Simulation summary

- WSSe (space group R3m, #160): PET-MAD-S 1.6+D3(BJ) (machine-learned potential) energy relative to the P3m1 ordering with 13% unlike pairs -5.911 meV/atom